DFT results

Q: What does HSE06 hybrid DFT give for H_i near the SiO2/Al0.25Ga0.75N interface, both polar faces of Al0.25Ga0.75N (1.5 Å into a-SiO2 from interface 1, where SiO2 meets the metal-polar (0001) face of Al0.25Ga0.75N, +1 charge: 1 N neighbour(s), -1 charge: 1 Al neighbour(s)) (remark: one site in one model; a metastable level; the H stays a proton, with its electrons on the stack's own atoms; its depth differs with its charge; this method missed its lab check)?
A: The defect transition level (+1/0) above EV of Al0.25Ga0.75N is 3.46 eV, the E_CBM(Al0.25Ga0.75N) − ε(+1/0) is 0.25 eV, the +1/0 trap level above the valence band edge of amorphous SiO2 is 4.46 eV and the Ec − E(+1/0), amorphous SiO2 is 3.01 eV.